{"formula": "Mo(110)-(2×1) with 0.5 ML of O in threefold hollow sites", "case": "surface Mo atom (bonded to H, O and 10 Mo, and to C of the adsorbate; 1.0 Å below the adsorbate-free surface's top heavy atom) beside intact adsorbed AlEt3, coverage 0.89 per nm²", "xc": "r2SCAN ΔSCF on r2SCAN+rVV10 geometries", "remark": "its lab check passed, but had no case like this; at best metastable, as a reacted form is lower", "Mo 3d5/2 binding energy (referenced to the Fermi level, calibrated to one measured line) [eV]": 228.14, "Mo 3d5/2 binding energy shift relative to the substrate peak [eV]": 0.24, "Mo 3d5/2 CLS in the initial-state approximation, relative to the substrate peak [eV]": 0.41, "final-state term of ΔEB(Mo 3d5/2) relative to the substrate peak [eV]": -0.17}